Computed values

Compound  Symmetry  System  Functional  net spin within the atom's Voronoi cell [electrons]
monoclinic HfO2  P21/c  S on O's site next to a vacancy of O, charge +1, spin 1/2, on the O site with 3 Hf at a mean 2.08 Å and the O site with 3 Hf at a mean 2.08 Å, about C1 symmetry, nucleus: Hf with 7 O at 2.04 to 2.24 Å, 3.47 Å from the atom with the most spin  r2SCAN on HSE06 geometries  0.004
4H-SiC  P63mc  B on C's site next to Cl on C's site, 4H polytype, charge -1, spin 1/2, on the hexagonal site of C and the quasi-cubic site of C, about C1 symmetry, nucleus: Si with 3 C at 1.83 to 1.84 Å, 1 Cl at 2.45 Å and 3 Si at 2.64 to 2.65 Å, with the most spin  PBEsol on HSE06 geometries  0.270